Simulation summary

Ba2 O7 Ta2 (Cmcm, No. 63) | HSE06 | theoretical E$_{g}$ 4.4 eV
Cs1 Na1 Sb6 Th5 (R3m, No. 160) | HSE06 | theoretical E$_{g}$ 0.0 eV
Li2HfCl6 (P-31m) | r²SCAN+rVV10 | theoretical E$_{g}$ 4.2 eV
CaHf4Mo4Sn3B12 (P-3m1) | PBEsol | theoretical E$_{g}$ 0.0 eV
Al2 Mg1 O24 Si10 (P1, No. 1) | PBEsol | theoretical E$_{g}$ 4.4 eV
LuAP (Ia$\bar{3}$, No. 206) | HSE06 | theoretical E$_{g}$ 6.2 eV
Mg3HgS4 (P-43m) | r2SCAN | theoretical E$_{g}$ 2.4 eV
zircon-type ZrSiO$_{4}$ | HSE06 | theoretical E$_{g}$ 6.5 eV; vs measured: band gap 6.5 eV (body-centred tetragonal, approximate)